In3Cu2AgSe2S4 [P-4m2], temperature: 300; Boltzmann equation in PET-MAD, on a structure that the potential relaxed and DFT didn't; fractional contribution of the wave-like channel to κ_ph at T = 300 K from the BTE using a machine-learning potential (MLP): 6.00 %; Γ_4ph/Γ_total of heat-carrying modes (300 K, BTE, ML potential): 20.0 %; Λ_50 at 300 K (phonon BTE, MLIP): 20.4 nm; aa component of the lattice thermal conductivity tensor at 300 K (phonon Boltzmann equation, ML interatomic potential): 2.35 W/(m·K); κ_L along b at 300 K (BTE, MLIP): 2.35 W/(m·K); κ_ph ∥ c (300 K, BTE, ML potential): 1.19 W/(m·K)
La2BiFe3O9 [P3c1]; r²SCAN+U; density ρ: 7.22 g cm⁻³; energy relative to competing phases: 18 meV per atom
InY2Te4 [P3m1]; vdW-DF-cx; cell volume per atom: 32.9 Å^3/atom
Cu2BaO4 [Fmmm], temperature: 300; Boltzmann equation in PET-MAD, on a structure that the potential relaxed and DFT didn't; fractional contribution of the wave-like channel to κ_ph at T = 300 K from the BTE using a machine-learning potential (MLP): 5.61 %; Γ_4ph/Γ_total of heat-carrying modes (300 K, BTE, ML potential): 12.7 %; Λ_50 at 300 K (phonon BTE, MLIP): 9.4 nm; aa component of the lattice thermal conductivity tensor at 300 K (phonon Boltzmann equation, ML interatomic potential): 2.98 W/(m·K); κ_L along b at 300 K (BTE, MLIP): 2.26 W/(m·K); κ_ph ∥ c (300 K, BTE, ML potential): 17.11 W/(m·K)
BeSi3H6 [P-1]; r²SCAN with independent particles and HSE06's gap, at long wavelengths; static birefringence Δn (IPA): 0.424; zero-frequency IPA refractive index n(0): 1.94
LuCuTe2 [R3m]; r2SCAN meta-GGA; E_form: -0.98 eV per atom
Zn2Sn3O8 [C2/m]; r²SCANh; ε_s: 9.4
Bi2SrO4 [R-3m]; HSE06+D3; cell volume per atom: 18.7 Å^3/atom
Li4Mg2GaAl [Cmm2]; r2SCAN meta-GGA; electron-phonon resistivity at 300 K: 9.2 micro-ohm cm
LiKSi2 [I41/acd]; r2SCAN meta-GGA; E_form: -0.13 eV per atom
NbTiBaNaO6 [R3m]; r²SCAN with the gap of HSE06, with independent particles; largest principal refractive index at 450 nm: 2.32
BaTi2O3F4 [C2/m]; r²SCANh; E_form: -3.73 eV per atom
LiSr2AlC4N8 [I-42m]; r²SCANh; cell volume per atom: 13.3 Å^3/atom
TiCl2 [P63/mmc]; QSGW with the vertex; QP energy gap at the vertex-corrected QSGW level: 1.32 eV; lowest direct QP bandgap (QSGW incl. vertex correction): 1.50 eV
Pb3Na2Cl8 [C2/m]; r²SCAN+rVV10; E_form: -1.59 eV per atom
K3TaNb2O12B2 [Cm]; r2SCAN meta-GGA; shear modulus: 53 GPa; Young modulus: 142 GPa